Simulation summary

Compound; Space group; Case; Functional; Remark; Segregation energy from the bulk (charge state +2) to the dislocation core (charge state 0), Fermi level at mid-gap, sign chosen so that positive means attraction [eV]; Defect–dislocation binding energy for q = +2, positive for attraction [eV]; Defect–dislocation binding energy for q = +1, positive for attraction [eV]; Defect–dislocation binding energy for q = 0, positive for attraction [eV]
hexagonal SiC; #186; S_C at an a-type edge threading dislocation, polytype 4H, 1/3⟨11-20⟩(1-100) slip system, ξ = [0001], minimum-energy core among those found, linear defect density of 1 per 10.1 Å; DFT (r2SCAN); "this method missed its lab check in Si; may not be converged with the cell's size; a better reconstructed core would probably bind less"; 4.49; 3.27; 4.97; 6.37